Computed values

* GeRhF6 in R-3: SevenNet-l3i5 (machine-learned potential) bulk modulus B 52 GPa
* Ti4WCo in Cmmm, no. 65: MACE-MPA-0 (machine-learned potential) bulk modulus B 140 GPa
* Ge2Mg2S3Te in Cm, no. 8: PET-MAD-S 1.6 (machine-learned potential) bulk modulus B 47 GPa
* RbTlP in C2/m, no. 12: GGA-PBEsol bulk modulus B 26 GPa
* Ti2Ir3CuSi4 in P-4m2, no. 115: GGA-PBEsol bulk modulus B 188 GPa
* VMoMnGe in F-43m: MACE-MPA-0 (machine-learned potential) (remark: not the ground state) bulk modulus B 155 GPa
* MgCu2SiSe4 in I-42m, no. 121: PET-OMAD-S (machine-learned potential) bulk modulus B 65 GPa
* Ba2TlVO6 in R-3, no. 148: PET-OMAD-S (machine-learned potential) (remark: doubtful: the cell is unstable against strain in DFT) bulk modulus B 135 GPa
* In3Al3As2Sb4 in P3m1, no. 156, fixed Ga3Al3As2Sb4 cell: GGA-PBEsol bulk modulus B 79 GPa
* Fe5Co3PtNi in P4mm, no. 99: MACE-MPA-0 (machine-learned potential) (remark: doubtful: it relaxed to a cell whose proportions differ from the given one's by over 8%) bulk modulus B 193 GPa
* 4H-SiC: GFN1-xTB (tight binding) bulk modulus B 204 GPa [experiment: bulk modulus = 220 GPa (4H, 300 K)]
* Ag2Cu3CoSn2 in Pm, no. 6: PET-OMat-S (machine-learned potential) bulk modulus B 97 GPa
* PdAgZnIn in F-43m, no. 216: r²SCAN bulk modulus B 119 GPa
* WPdNi6 in P4/mmm: EAM (force field) bulk modulus B 181 GPa
* ThTeF2 in Pmmn, no. 59: GGA-PBEsol bulk modulus B 101 GPa
* Na4Li4HfTiO8 in P-1, no. 2: MACE-MPA-0 (machine-learned potential) bulk modulus B 68 GPa
* hcp Ru: r²SCAN bulk modulus B 340 GPa [experiment: bulk modulus = 321 GPa (hexagonal)]
* HfZrIr2Co2Cd2 in P-4m2, no. 115, fixed HfZrIr2Co2In2 cell: GGA-PBEsol bulk modulus B 173 GPa
* BaNiPb2 in Cmcm, no. 63: GGA-PBEsol bulk modulus B 53 GPa
* CsNaO8BrCl in R3m, no. 160: MACE-MPA-0+D3(BJ) (machine-learned potential) bulk modulus B 12 GPa
* CaAu3Ni2 in P6/mmm, no. 191, fixed BaAu3Ni2 cell: r²SCAN bulk modulus B 83 GPa
* LaPtAs in I41md: MACE-MPA-0 (machine-learned potential) bulk modulus B 97 GPa
* K2CdGe in Cmcm: r²SCAN bulk modulus B 18 GPa
* RbKNaBi in P63mc: LDA bulk modulus B 15 GPa